First-principles data

[HSE06] AgSnSb (space group F-43m), +2.25% uniaxial strain along [001], other dimensions held: calculated bandgap = 0.00 eV
[PBEsol+DMFT] TiFeCoSi (space group F-43m), on the lattice of CrFeCoSi: largest paramagnetic-state d-shell local moment at long times = 0.406 Bohr magnetons, largest equal-time local magnetic moment of any d shell = 1.638 Bohr magnetons, quasiparticle mass enhancement 1/Z = 1.616
[HSE06] B3NP2 (space group No. 44), uniaxial strain ε = +1.2% along [001]: calculated bandgap = 1.56 eV
[r2SCAN] Nb2MoZn (space group No. 123): mean density of states in a window of roughly ±0.2 eV centred on EF = 0.460 states/eV per atom, direction-averaged Drude plasma frequency = 4.145 eV, ħω_p,ab = 4.308 eV, ħω_p,c = 3.797 eV, orientation-averaged ρλ product = 16.12 10⁻¹⁶ Ω m², in-plane ρ0 × λ (⊥ c) = 15.00 10⁻¹⁶ Ω m²
[r2SCAN] Fe3CoNi2Zn2N2 (space group No. 69): V/N = 10.7 Å3/atom
[PET-OMAD-S (machine-learned potential)] ordered InP0.6As0.4 (space group No. 119): elastic stiffness c44 = 38.60 GPa, Poisson's ratio (Voigt–Reuss–Hill average) = 0.295, Vickers hardness predicted by an empirical model = 4.328 GPa, speed of sound (longitudinal, polycrystalline) = 4.392 km/s, vt (polycrystal) = 2.366 km/s, Debye temperature ΘD from the average sound velocity = 263.8 K
[HSE03] ordered Hf0.5Ti0.5Zn2 (space group No. 47): mean density of states in a window of roughly ±0.2 eV centred on EF = 0.563 states/eV per atom
[PBEsol+SOC] antiperovskite Co3MgC: mean density of states in a window of roughly ±0.4 eV centred on EF = 0.925 states/eV per atom, largest on-site spin moment = 0.372 Bohr magnetons, maximum absolute site-resolved orbital moment m_orb = 0.043 Bohr magnetons
[revTPSS] LaAg2Ga2 (space group No. 139): mean density of states in a window of roughly ±0.2 eV centred on EF = 0.555 states/eV per atom
[MACE-MPA-0 (machine-learned potential)] InAl4N3As2 (space group No. 160): V/N = 15.9 Å3/atom
[PBEsol] SrLaAg2P2 (space group No. 164) (remark: without LO-TO splitting): highest Γ-point phonon frequency = 277 cm-1
[rVV10] antimony selenobromide (space group No. 36): max. Γ phonon freq. (computed cell) = 204.9 cm-1
[HISS] KInC2O6 (space group No. 148), (0001)-plane biaxial strain: -0.8%: V/N = 13.1 Å3/atom
[HSE06] gamma-tungsten(VI) oxide, uniaxial strain ε = +3% along [010] (remark: doubtful: the cells may differ in a second way, such as a distortion that only some of them made, so their differences needn't come from the stated change): calculated bandgap = 2.81 eV [measured: unstrained WO3 (P21/c): band gap = 2.75 eV]
[r2SCAN] Zr4CN (space group No. 119), with the lattice vectors of Ti4CN: average distance from each atom to its closest neighbor = 2.091 angstrom, Zr-site bond length averaged over the 3 nearest neighbours = 2.117 angstrom
[r2SCAN] CsScGeBr6 (space group No. 149), under 2 GPa pressure: unit-cell edge length a = 7.115 angstrom, lattice constant c = 6.985 angstrom, volumetric mass density = 3.958 g/cm3, average distance from each atom to its closest neighbor = 2.740 angstrom, minimum distance from Br to its nearest neighbors = 2.642 angstrom, longest Br–neighbour distance in the first coordination sphere = 2.761 angstrom
[LDA] Ga4PAs2Bi (space group No. 38): ΔHf = -0.20 eV/atom
[WC] YScGe2 (space group Amm2): mean density of states in a window of roughly ±0.2 eV centred on EF = 0.528 states/eV per atom, mean Fermi velocity ⟨vF⟩ = 4.340 10⁵ m/s
[PBEsol] rubidium cadmium chloride (space group No. 194), (10-10)-plane biaxial strain: +0.75% (remark: without LO-TO splitting): highest Γ-point phonon frequency = 256 cm-1
[r2SCAN] Cd3HgSe4 (space group P3m1), on the lattice of Cd3HgS4: average distance from each atom to its closest neighbor = 2.549 angstrom, Se-site bond length averaged over the 4 nearest neighbours = 2.551 angstrom
[PBEsol] HgZn5S3Se3 (space group P3m1) (remark: without LO-TO splitting): highest Γ-point phonon frequency = 329 cm-1
[r2SCAN] SnGe6C (space group P3m1), +1.5% uniaxial strain along [0001]: mean density of states in a window of roughly ±0.2 eV centred on EF = 0.164 states/eV per atom, elastic strain energy = 2.637 meV per atom, axial stress under uniaxial loading (tensile positive) = 2.546 GPa
[HSE06] TaVTi4Ga2 (space group No. 139): net spin moment = 0.43 μB per atom
[LDA] Hf3Sb (space group No. 221): lowest optical-branch frequency at the BZ center (negative for an imaginary mode) = 130.0 cm-1